Computed values

compound & space group & case & functional & remark & fault energy per unit area [mJ/m²] \\
\hline
hexagonal SiC (silicon carbide) & P6₃mc & (0001) stacking fault (5,2), 4H, Zhdanov sequence along the outward normal of the Si face & PBEsol on r²SCAN geometries & not checked against measurements & 14.0 \\
cubic ZnSe (zinc selenide) & F4̄3m & intrinsic SF on (111), p = 10×10²⁰ cm⁻³ & HSE06 on r²SCAN geometries & not checked against measurements; the cell has little or no gap & 12.8 \\